First-principles data

With r2SCAN, we obtain for Hf2ZrS6 (Cm) a static dielectric constant of 31.9.

With r2SCAN, we obtain for InGa3Al4As8 (R3m) a lowest optical phonon at the zone centre (negative if imaginary) of 31.49 cm⁻¹, a mean lattice thermal conductivity at 300 K of 24.02 W/(m K), a lattice thermal conductivity across the c axis at 300 K of 29.33 W/(m K) and a mean lattice thermal conductivity at 300 K with a single isotope of each element of 24.27 W/(m K).

Calculations on MgP2 (I4_122) with LDA yield a bulk modulus of 51 GPa.

Calculations on Ca2LaTaO6 (R-3) (at p = 20 GPa) with r2SCAN yield a lattice constant a of 5.766 Å, a lattice constant c of 13.34 Å, a density of 6.433 g/cm³, a mean distance to the nearest neighbour of 2.038 Å, a shortest distance from Ca to its first shell of neighbours of 2.199 Å and a longest distance from Ca to its first shell of neighbours of 2.506 Å.